{"formula": "In3Ga5P8", "sg": "P3m1", "xc": "DFT (PBE)", "hole mass (harmonic mean over directions) [m_e]": 0.243}
{"formula": "rhombohedral Ge2Bi2STe4", "sg": "R3m", "xc": "rev-vdW-DF2", "hole mass (harmonic mean over directions) [m_e]": 0.847}
{"formula": "AsI3", "sg": "R-3", "case": "at 0.5 GPa", "xc": "DFT (r2SCAN)", "hole mass (harmonic mean over directions) [m_e]": 1.014}
{"formula": "orthorhombic PbSnOF2", "sg": "Pmmn", "xc": "DFT (PBEsol)", "hole mass (harmonic mean over directions) [m_e]": 1.981}